Calculated properties

At the LAK + Boltzmann transport with a constant relaxation time level, CaGaSn intermetallic (P6₃/mmc) (r2SCAN structure) (remark: the same calculation in r2SCAN missed its lab check on Hall coefficients for a constant mean free path; a component's sign depends on the scattering that is assumed) shows an ordinary RH at 295 K (H ∥ a, low-field limit, negative if electron-like) of -1.38 ×10⁻¹⁰ m³/C, an ordinary weak-field Hall coefficient at 295 K with the field along the c axis (negative for electron-like carriers) of 4.25 ×10⁻¹⁰ m³/C and a direction-averaged ordinary low-field Hall coefficient RH at 295 K (negative for electrons) of 0.500 ×10⁻¹⁰ m³/C.
According to transition-state theory on HSE06-D3(BJ)//r2SCAN+rVV10, (dimethylamino)trimethylsilane adsorbed on amorphous Si₃N₄ slab terminated by F (4.3 per nm²) and NH (4.3 per nm²) (1.16 nm² cell, gas at 10 Pa) (remark: not checked against measurements; one patch of a glass that a learned potential made; the slab has a lower form) has a base-10 logarithm of the equilibrium fractional coverage of the intact adsorbate at 250 °C, without reactions of -6.6.